Simulation summary

Task: estimate the r²SCAN result for a (111) slab of RbZn2Sb2 in Pnma.
Answer: surface energy per unit area 0.39 J/m2

Task: estimate the PBEsol, with the gap widened to HSE06's result for CdZnTe2 in P-4m2 (carriers: holes).
Answer: electronic dielectric constant with a scissor shift to the HSE06 band gap 7.3 and static permittivity εs (HSE06-corrected band gap) 10.1

Task: estimate the r²SCAN result for ScZr3C3O in P4/mmm.
Answer: cell volume per atom 12.6 Å3/atom

Task: estimate the r2SCAN with the coupling to phonons result for In2AsSe in P4/mmm.
Answer: Sommerfeld coefficient γ (r2SCAN, SOC-corrected where applicable) 2.80 mJ/(mol K²)

Q: What does r2SCAN+rVV10 give for BaNbVO6 in Pmc2_1?
A: The magnetic moment is 0.00 Bohr magnetons per atom.

Q: What does r2SCAN+U give for delafossite LaCuO2 in R-3m?
A: The density is 5.36 g cm⁻³ and the formation energy ΔEcp relative to the most competing phases is 4 meV atom⁻¹.

Q: What does r2SCAN+U give for PtVO4 in C2/m?
A: The density is 6.81 g cm⁻³ and the formation energy ΔEcp relative to the most competing phases is 69 meV atom⁻¹.

Q: What does GGA-PBEsol give for TaOBr3 (tantalum oxytribromide) in P2_1/m?
A: The E_f is -1.48 eV/atom.

Task: estimate the HSE result for Rb4Zn9Sb14 in P23.
Answer: density 5.33 g cm⁻³ and formation energy ΔEcp relative to the most competing phases 47 meV atom⁻¹

Task: estimate the r²SCAN result for CuGeSi3As3 in R3m.
Answer: E_f -0.01 eV/atom

Q: What does r²SCAN give for Pd8Zn7 in Immm?
A: The E_f is -0.57 eV/atom.

Q: What does r²SCAN give for Pt2HfO6 in Pnnm?
A: The shear modulus μ is 98 GPa and the Young's modulus is 258 GPa.

Q: What does a learned potential, harmonic, on a structure that the potential relaxed and DFT didn't give for NaGdFe2Ti4O12 in Pmmn?
A: The minimum optical mode frequency at Γ from a machine-learning force field (MLFF, imaginary modes negative) is -151 1/cm, the ω_max(Γ) (MLIP, no LO-TO splitting) is 800 1/cm, the lowest phonon frequency at cell-doubling wavevectors from a machine-learning potential (negative if imaginary) is -140 1/cm, the most negative phonon frequency (MLIP, 0 if no imaginary modes) is -151 1/cm and the maximum phonon frequency (machine-learning potential) is 800 1/cm.

Q: What does r2SCAN, from the optical spectrum give for SrTaN2 in R-3m?
A: The conduction-electron plasma energy is 5.08 eV.

Task: estimate the DFT-LDA result for Cu3In in I4/mmm.
Answer: E_f 0.02 eV/atom

Q: What does r²SCAN give for Na6Be3(BO3)4 in R3c?
A: The density is 2.32 g cm⁻³, the formation energy ΔEcp relative to the most competing phases is 42 meV atom⁻¹ and the cohesive energy of the solid is 5.52 eV/atom.

Q: What does r2SCAN+U give for Tl2TiO3 in Pnma?
A: The theoretical min. direct gap is 2.20 eV and the theoretical SOC-corrected band gap is 1.99 eV.

Task: estimate the Boltzmann equation in r2SCAN+U result for AlMoO4 in Cmmm (remark: without scattering by spins).
Answer: ratio of the largest to the smallest principal lattice thermal conductivity at room temperature in r2SCAN with a Hubbard U correction 1.3, lattice thermal conductivity κl along the lowest-conductivity direction, calculated with r²SCAN+U at room temperature 18.24 W/(m K) and average lattice thermal conductivity at room temperature from the Boltzmann transport equation with r2SCAN+U 21.81 W/(m K)

Task: estimate the r2SCAN+U result for Cd3Ge3Mo2O12 in Ia-3d.
Answer: magnetic moment 0.00 Bohr magnetons per atom

Task: estimate the r²SCAN result for Nb2ON2F in P-1.
Answer: avg. imaginary dielectric constant from band-to-band transitions (800–2500 nm) 11.3, average C_abs/V of a small sphere in water (λ = 700–1350 nm) 12.1 μm² per μm³ and average C_abs/V of a small sphere in water (λ = 400–700 nm) 7.1 μm² per μm³

Task: estimate the PBEsol, with HSE06's band energies result for anatase TiO2 in I41/amd.
Answer: hole transport lifetime τtr 21 fs, hole mobility μh along the tetragonal, trigonal or hexagonal c axis 31 cm²/Vs, μh (best axis, full matrix elements) 31 cm²/Vs, magnitude of the Seebeck coefficient at a hole concentration of 10¹⁸ cm⁻³ in that model 610 μV/K, HSE06 valence-band density-of-states mass 4.03 m_0 and in-plane (basal) mobility of electrons in a uniaxial crystal 240 cm²/Vs

Q: What does r2SCAN+rVV10 give for Sr3SnTe4 in Pm-3m?
A: The E_f is -1.58 eV/atom.

Q: What does r²SCAN give for W2Si3O12 in R-3c?
A: The maximum zone-center phonon frequency without the nonanalytic correction is 1190 1/cm, the strength of the most intense infrared absorption line from 770 to 1250 cm⁻¹, normalised to the whole-spectrum total is 44 %, the maximum IR mode intensity (770–1250 cm⁻¹) is 12662 km/mol per formula unit, the total IR intensity per unit volume between 770 and 1250 cm⁻¹ is 86.40 km/mol per Å³ and the frequency of the most intense IR-active phonon from 770 to 1250 cm⁻¹ is 889 1/cm.

Task: estimate the r²SCAN result for Y4TaN5 in I4/m.
Answer: smallest principal plasma frequency ħω_p 4.27 eV, middle principal plasma frequency normalised by the highest 0.83, integrated solar absorptance A_sol of an optically flat surface 47 %, visible light transmittance of a film 200 nm thick 13 %, plasmonic figure of merit −ε′/ε″ at 555 nm 0.00 and R(555 nm) 6 %

Q: What does r2SCAN+U give for NiCoO2 in P4/mmm?
A: The bulk modulus B0 is 203 GPa.

Task: estimate the PBEsol, with the gap widened to HSE06's result for Sc4C3 in I-43d.
Answer: electronic dielectric constant with a scissor shift to the HSE06 band gap 16.6 and static permittivity εs (HSE06-corrected band gap) 57.5

Q: What does r²SCAN give for the (10-13) surface of HgCdTe2 in P3m1?
A: The surface energy per unit area is 0.28 J/m2.

Q: What does Boltzmann equation in r2SCAN give for ZrWRe2N6 in R3?
A: The fractional contribution of intermode tunnelling to κph at room temperature from the phonon Boltzmann equation in r2SCAN is 14.53 % and the r2SCAN Boltzmann-equation mean phonon linewidth relative to frequency at room temperature is 3.62 %.

Task: estimate the r2SCAN+rVV10 result for CoTe3 in Pnnm.
Answer: density 7.62 g cm⁻³, formation energy ΔEcp relative to the most competing phases 27 meV atom⁻¹, cohesive energy of the solid 3.24 eV/atom and density of states at the Fermi level 0.18 per eV per atom

Q: What does r²SCAN give for a (110) slab of epsilon-dititanium nitride in P4_2/mnm?
A: The work function φ is 3.60 eV.

Q: What does r2SCAN+rVV10 give for NaCa2Y2AsS4 in C2/m?
A: The density is 3.49 g cm⁻³, the formation energy ΔEcp relative to the most competing phases is 52 meV atom⁻¹ and the cohesive energy of the solid is 5.13 eV/atom.

Task: estimate the r2SCAN+U result for Cu2Nb4O11 in C2/c.
Answer: density 5.34 g cm⁻³ and formation energy ΔEcp relative to the most competing phases 37 meV atom⁻¹